Calculated properties

monoclinic gallium sesquioxide, ($\mathrm{Cl_{O}}$–$\mathrm{Li_{Ga}}$) defect complex, charge +1, spin 1, on the Ga site with 4 O at a mean 1.84 Å and the O site with 3 Ga at a mean 1.91 Å, about Cs symmetry, nucleus: Ga with 4 O at 1.82 to 1.89 Å, 1.89 Å from the atom with the most spin, mean of 2 alike by r2SCAN on HSE06 geometries => ∫(ρ↑ − ρ↓) dV over the atom's Voronoi cell -0.006 electrons
crystalline Si$_3$Ge (P-4m2) with 2.5×10²⁰ cm⁻³ of N impurities at 0.694% Si-site occupancy, ordered alloy, periodic array of neutral dopants, site beside 4 Si, at the undoped r2SCAN lattice, a competing form, site symmetry -42m by r2SCAN (remark: not checked against measurements) => energy relative to the preferred form with site symmetry m 0.33 eV, mean bond distance between the nitrogen atom and its first neighbours 2.037 angstrom, N offset from the regular lattice position 0.00 angstrom
tetragonal SrTiO3 in I4/mcm, Mn on Ti's site, charge 0, spin 3/2, about C1 symmetry, nucleus: Ti with 6 O at 1.87 to 2.04 Å, 3.87 Å from the atom with the most spin, mean of 3 alike by PBEsol on HSE06 geometries (remark: not checked against measurements; some of the distortion may be the host's own; its structure isn't quite that of the measured centre) => C$_Q$(⁴⁷Ti) 11.6 MHz
P42/nmc-phase ZrO$_2$ with 3.12% Sr cation substitution, charge-compensated by vacancies on 1.56% of O sites, plus uncompensated vacancies on another 1.56% of O sites, fully relaxed, single Zr$_{31}$SrO$_{62}$ SQS by HSE06 (remark: not checked against measurements) => tr(ε$_∞$)/3 4.83
clean (111) surface of palladium, W atom (in Cl4W; bonded to 4 Cl, and to 4 Pd of the surface) of the adsorbed product of the step WCl5 → WCl4* + Cl*, θ = 0.95 nm⁻² by r2SCAN ΔSCF on r2SCAN+rVV10 geometries (remark: its lab check passed, but had no case like this; its calibration, in a metal, may not carry over; the product may have lower forms; less sure for a transition metal in a compound) => W 4f7/2 binding energy (referenced to the Fermi level, calibrated to one measured line) 32.70 eV
*CH$_3$CH(CH$_3$)C(CH$_3$)CH$_3$ → *CH$_3$C(CH$_3$)C(CH$_3$)CH$_3$ + *H on the Al/Ru-terminated RuAl(110) facet by optB88-vdW//rev-vdW-DF2 (remark: not checked against measurements) => surface reaction energy ΔE, each adsorbate in its own cell -0.61 eV
single arsenic vacancy near the interface of fully strained Al$_{0.25}$Ga$_{0.75}$As on (001)-oriented GaAs, distance from interface 1 into GaAs = 9.2 Å, 4 bonds to Ga by HSE06 (remark: one site in one model; one charge is only metastable; this method missed its lab check) => trap energy E$_T$ − E$_V$ for the +2/+1 transition, with respect to the Al$_{0.25}$Ga$_{0.75}$As valence band -0.09 eV, depth of the (+2/+1) level below the Al$_{0.25}$Ga$_{0.75}$As conduction band minimum 1.66 eV
amorphous indium zinc oxide with an atomic In:Zn ratio of 1:3, Zn atom (neighbours O at 1.95, 1.95, 2.00 and 2.10 Å; nearest metal Zn at 2.86 Å; 2.65 Å from the defect) at an O vacancy (charge +2; the missing O was bonded to 2 In and 1 Zn; nearest metals In at 2.4 Å, In at 2.4 Å, Zn at 2.7 Å, Zn at 3.0 Å and Zn at 3.4 Å) by LAK on r2SCAN geometries (remark: such values missed their lab check; a learned potential made the glass) => C_Q (e²qQ/h) of ⁶⁷Zn 19.9 MHz, asymmetry η$_Q$ of the quadrupole coupling tensor 0.81
H interstitial in amorphous In-Ga-Sn-O (In:Ga:Sn = 4:1:1), q = -1, O–H group with O–Sn = 2.07, 2.11 Å and H···O = 2.38 Å to the next O by r2SCAN (remark: a learned potential made the glass; this method's wavenumbers just missed their lab check) => harmonic O-H stretching frequency 3582 cm-1, r(O–H) 0.975 angstrom, Bader charge of the hydrogen atom 0.62 e
PtCl2(CO)2 + SiHCl3 → Pt(SiCl3)Cl(CO)2 + HCl (silylation, gas phase) by r2SCAN-D4//ωB97X-D3(BJ) (remark: not checked against measurements) => molar reaction enthalpy Δ$_r$H at T = 298 K -20.1 kJ mol⁻¹
tetragonal HfSiO$_4$ (hafnium(IV) silicate) in I4$_1$/amd, $\mathrm{Sb_{Hf}}$ defect, charge 0, spin 1/2, about D2d symmetry, nucleus: O with 1 Si at 1.62 Å and 2 Hf at 2.11 to 2.27 Å, 4.54 Å from the atom with the most spin, mean of 4 alike by DD-PBE0 on HSE06 geometries (remark: this charge is never the stable one) => isotropic ¹⁷O hyperfine constant A$_{iso}$ -7.04 MHz, electron–nuclear dipolar coupling constant T for ¹⁷O (A∥ = A$_{iso}$ + 2T) -1.81 MHz, ∫(ρ↑ − ρ↓) dV over the atom's Voronoi cell 0.010 electrons
bare θ-TaN(0001), ending in Ta, ordered monolayer of the thiol C6H6S (R-SH → RS* + ½ H2, R = phenyl), 3.84 molecules per nm², 2 per cell by r2SCAN+rVV10 on rev-vdW-DF2 geometries (remark: this kind of calculation missed its lab check; such changes were mostly too negative; a ring has leant over, and binds through its carbons) => work function change upon coating -2.38 eV
the intermediate in the aqueous cleavage of the Zn-Te bond of Zn(OH)(H2O)2-TeH (a cluster model of ZnTe) by HCl, 3 further explicit waters, etchant at 1 mol/L, its parts already together, a path on which the metal first binds the new group; at this point: with the bond whole and a new group other than water on the metal by B3LYP-D4/C-PCM => internuclear distance of the scissile Zn–Te bond to the leaving group 2.597 angstrom, new Zn–Cl bond length 2.300 angstrom, angle between the newly formed bond and the leaving-group bond 127 °
wurtzite gallium mononitride in P6$_3$mc, $\mathrm{Zn_{i}}$ defect, uncharged defects at 1E20/cm3, mean over crystal directions by PBEsol (partly with r2SCAN force constants) + T-matrix and Boltzmann transport (remark: the same calculation in r2SCAN missed its lab check) => suppression of the phonon thermal conductivity at room temperature 58 %, excess thermal resistivity at room temperature 6.1 m K/kW
Ge:Cd (Fd-3m, 3.12 at.% substitutional, N_Cd = 1.4×10²¹ cm⁻³), periodic charge-neutral doping, pristine r2SCAN lattice constants, SOC not included, using the L-valley conduction band edge by r2SCAN (remark: the same calculation in HSE06 missed its lab check) => blue shift of the absorption edge of the undoped host at the same hole concentration in jellium 1.296 eV, optical effective mass of the undoped host with the same number of holes in a jellium background 0.363 mₑ, unscreened free-carrier plasma energy of the dopant-free host under p-type jellium doping to the same carrier concentration 3.22 eV
Mo(110)/w-Al$_{0.67}$Sc$_{0.33}$N(0001)/Mo(110) capacitor in short circuit, 8 cation planes thick, ordered alloy with zigzag chains of the rarer cation, bcc Mo strained to fit the film, single domain, with In in place of all the outermost cations at its top interface, polarized away from the top interface by LDA on r2SCAN+rVV10 geometries (remark: the same calculation in HSE06 missed its lab check; an interface reacted) => Schottky barrier for electrons Φ$_{Bn}$ (P away from the contact) 1.15 eV, electron barrier Φ$_e$ at the interface with positive bound polarization charge 1.04 eV, Φ$_p$ (P pointing away from the interface) 1.51 eV, φ$_{Bp}$ at the interface where P points from the film into the electrode 1.62 eV